hexagonal TiB2, -1.2% [1-100] uniaxial strain / DFT-PBEsol / mean density of states in a window of roughly ±0.2 eV centred on EF 0.124 states/eV per atom / polarization-averaged intraband plasma energy 3.667 eV / orientation-averaged ρλ product 22.86 10⁻¹⁶ Ω m² / E_strain 2.502 meV per atom / uniaxial stress (+ tensile, − compressive) -8.028 GPa
cubic LaH2 / DFT (LDA) / mean density of states in a window of roughly ±0.2 eV centred on EF 0.312 states/eV per atom / average band velocity magnitude at EF 5.156 10⁵ m/s
Nb2TaVC4 in No. 119 / RPBE / mean density of states in a window of roughly ±0.2 eV centred on EF 0.435 states/eV per atom
rock salt LaS in No. 225, -2.4% (001) biaxial strain / DFT-r2SCAN / mean density of states in a window of roughly ±0.2 eV centred on EF 0.527 states/eV per atom / average band velocity magnitude at EF 7.412 10⁵ m/s / polarization-averaged intraband plasma energy 6.012 eV / ωp (basal plane) 6.113 eV / intraband plasma frequency ωp (E ∥ c) 5.806 eV / orientation-averaged ρλ product 11.09 10⁻¹⁶ Ω m²
LaAgSb2 in P4/nmm, at 4 GPa / DFT-PBEsol (remark: doubtful) / mean density of states in a window of roughly ±0.2 eV centred on EF 0.274 states/eV per atom
AuAg2Sb in P-3m1 / DFT-PBEsol / mean density of states in a window of roughly ±0.2 eV centred on EF 0.326 states/eV per atom / average band velocity magnitude at EF 9.912 10⁵ m/s / polarization-averaged intraband plasma energy 7.740 eV / ωp (basal plane) 8.154 eV / intraband plasma frequency ωp (E ∥ c) 6.839 eV / orientation-averaged ρλ product 10.06 10⁻¹⁶ Ω m²
Cu3Au-type InPt3 / DFT-r2SCAN / mean density of states in a window of roughly ±0.2 eV centred on EF 0.725 states/eV per atom / average band velocity magnitude at EF 4.133 10⁵ m/s / polarization-averaged intraband plasma energy 5.014 eV / orientation-averaged ρλ product 9.647 10⁻¹⁶ Ω m²
Ge2SiC in No. 115, -2% [001] uniaxial strain / PBE+D3 / mean density of states in a window of roughly ±0.2 eV centred on EF 0.042 states/eV per atom / E_strain 3.443 meV per atom / uniaxial stress (+ tensile, − compressive) -3.284 GPa